According to DFT (r2SCAN), an O atom (bonded to 3 Ga; 3.22 Å from the defect) at an O vacancy (charge +2; the missing O was bonded to 3 Ga; nearest metals Ga at 1.9 Å, Ga at 2.0 Å, Ga at 2.1 Å, Ga at 2.7 Å and Ga at 2.9 Å) in a-Ga$_{2}$O$_{3}$ (remark: such values missed their lab check; a learned potential made the glass; the sign means little, as η is near 1) has a NQCC C_Q for ¹⁷O of 4.88 MHz and an EFG asymmetry parameter η of 0.92.